DFT results

Formula, Space group, Case, Method, Remark, Result
AlH2I on Al-terminated ZrAl3(110) with the ZrAl₃-type (D0₂₃) structure, -, -, optB88-vdW//rev-vdW-DF2, the same calculation in rev-vdW-DF2 missed its lab check, "adsorption energy E_ads (negative = bound) -2.26 eV; formation energy relative to Al(s), HI(g) and H2(g) -2.51 eV"
"initially bare monoclinic HfO2(-111), then modified (added HF: 3.1 per nm²)", -, "recoil ejection of HfF from the surface, kick along the outward normal to the group HfF as a whole, which has 5 Hf-O bonds to the surface and whose Hf lies 2.23 Å below the highest atom, 1.31 nm² cell at 0 K", r2SCAN molecular dynamics, "not checked against measurements; it probably comes clear as an ion, and the cost of making it neutral is counted; may be off, as the trajectory didn't conserve energy well; it passes close to another atom; a weaker kick sends it skimming sideways, and might free it in the end; the threshold for a recoil of one of its atoms alone could be quite different", Eth for ejection of Hf as HfFO2 25.2 eV
α-cristobalite SiO2(101) surface with 4.9 single silanol groups/nm², -, "reaction In-O-H* + Sn(NMe2)4 → In-O-Sn(NMe2)3* + HNMe2 (next cycle's ligand exchange; following O-H* + InMe3 → O-InMe2* + CH4 and then O-InMe2* + H2O → O-InMe(OH)* + CH4 and then O-InMe(OH)* + H2O → O-In(OH)2* + CH4; the grafted In is bonded to one O and one OH of the surface), cell area 1.63 nm²", RPBE//r2SCAN+rVV10, not checked against measurements; the starting surface has a lower form, reactant adsorption energy (negative if bound) -0.38 eV; net energy change from isolated reactants to isolated products -0.90 eV; energy of the separated products relative to the separated reactants for the best site identified -0.85 eV; E(adsorbed products before desorption) − E(separated reactants) -0.41 eV; volatile by-product desorption energy -0.49 eV
"H loss from cyclo[C(CH3)CH2CH2CH2CH]* to the surface, giving cyclo[C(CH3)CH2CH2CHCH]* + H*, on Ir(100)", -, -, harmonic transition-state theory on r2SCAN+rVV10//rev-vdW-DF2, the same calculation in rev-vdW-DF2 missed its lab check on barriers, "lg(k_fwd/s⁻¹) at 200 °C 10.2; lg(k_fwd/s⁻¹) at 300 °C 10.7; lg(k_fwd/s⁻¹) at 400 °C 11.1; common logarithm of the rate constant of the back reaction in s⁻¹ per site, at 300 °C and unit coverages 4.7; log10 of the reaction probability per incident gas molecule at 300 °C 0.0"
"hydroxylated α-Al2O3(0001), with 15.3 bridging OH per nm²", -, "band of the Al-O stretch of OH bonded to two Al (one mode per cell) at the reacting site after the step O-H* + RuCp2 → O-Ru(C5H5)* + CpH, 1.4 nm² cell", rev-vdW-DF2, "not checked against measurements; the product may have lower forms; less sure, as it couples to atoms that were held", "infrared intensity I⊥ (per cell, field perpendicular to the surface plane) 1.7 km/mol"
"(Mg, Nb) co-doped BaTiO3 perovskite (1 Mg and 2 Nb on Ti sites per 8 f.u.)", -, "most stable configuration found, fully relaxed, monoclinic Cm, pseudocubic a ≤ b ≤ c", DFT-LDA, "the same calculation in r2SCAN+rVV10 missed its lab check; the cell is polar, so this may be a frozen ferroelectric's response", soft phonon frequency for polarization along a 95 cm⁻¹; soft-mode wavenumber along b 95 cm⁻¹; soft-mode frequency along the c axis 117 cm⁻¹; relative contribution of the soft mode to the lattice dielectric constant along a 0.15; ratio of the soft-mode dielectric strength to the ionic permittivity along b 0.15; relative weight of the soft mode in the phonon part of the permittivity (E ∥ c) 0.65
3C-gallium phosphide, -, "Si-vacancy pair (SiGa–VGa), charge -1, spin 1/2, about C1 symmetry, nucleus: P with 3 Ga at 2.31 to 2.33 Å, 3.63 Å from the atom with the most spin", PBEsol on HSE06 geometries, "rough, as it's sensitive to the k-mesh; the isotropic part lacks core polarization; in a test radical the isotropic part was over 25% off the all-electron value", ³¹P isotropic hyperfine interaction a_iso 11.3 MHz; axial hyperfine parameter b of phosphorus-31 (with A∥ = a + 2b) 5.13 MHz
wurtzite GaN, P63mc, "interstitial Fe, charge +3, 5 unpaired electrons, no free-carrier scattering, averaged over directions", r2SCAN + T-matrix and Boltzmann transport, this method missed its lab check on dopants that give free carriers; the defect's scattering is probably a little low; leaves out scattering by the defect's spin or reorientation, "kL (300 K, defect conc. 1e17 cm⁻³) 240 W/mK; phononic thermal conductivity at 300 K with 1 × 10¹⁸ defects per cubic centimeter 233 W/mK; lattice thermal conductivity (LTC) with 1 × 10^19 defects/cm^3 at T = 300 K 189 W/mK; 300 K lattice thermal conductivity at a defect density of 1E20 cm-3 97.9 W/mK; κph (T = 300 K, n_def = 1 × 10²¹ cm⁻³) 39.4 W/mK"
O vacancy plus N close to the interface between orthorhombic-phase HfO2(100) and amorphous SiO2, -, "in o-HfO2, 0.3 Å away from interface 1", r2SCAN meta-GGA, one site in one model; not checked against measurements, "N binding energy at fixed charge state q = 0 (free-atom reference, positive = bound) 5.25 eV; N binding energy at fixed charge state q = -1 (free-atom reference, positive = bound) 7.98 eV; binding energy (positive if bound) relative to a free N atom (Fermi level at mid-gap of orthorhombic HfO2) 5.24 eV; binding energy (positive if bound) relative to a free N atom (Fermi level at the CBM of orthorhombic HfO2) 7.44 eV"
β-Si3N4, P63/m, "Si on N's site next to Ti on Si's site, charge +2, Cs symmetry", PBEsol at r2SCAN's lattice, the ground state's spin is unsure, d_min(Si–N) at the defect 1.672 Å
beta-gallium oxide, -, "K-on-Ga substitution (KGa), charge +2, spin 2, on the Ga site with 4 O at a mean 1.84 Å, about C1 symmetry, nucleus: O with 3 Ga at 2.00 to 2.04 Å and 1 K at 2.26 Å, 3.79 Å from the atom with the most spin", r2SCAN on HSE06 geometries, "a lower, rearranged state exists; the ground state is unsure", ¹⁷O NQCC -10.7 MHz; ∫(ρ↑ − ρ↓) dV over the atom's Voronoi cell 0.701 electrons
4H-SiC(0001) with an overlayer of Al2O3, -, added F atom (bonded to 1 C at 1.48 Å and 1 Al at 2.15 Å with an angle of 112°; 0.4 Å into the amorphous Al2O3 from the interface at the C face (000-1) of 4H-SiC) at a C dangling bond (backed by three Si) with added F (charge 0; 0.4 Å into the 4H-SiC from the interface at the C face (000-1) of 4H-SiC) in a stack, HSE06 ΔSCF, atoms' shifts narrowly missed their lab check; one small model of the interface; includes a wider rearrangement of the stack, "F 1s CEBE (zero at EV of 4H-SiC, scale calibrated to one measured line) 685.25 eV"